Computed values

Dy3P2 (P-3m1)
functional: rev-vdW-DF2
cell volume per atom: 25.1 Å3/atom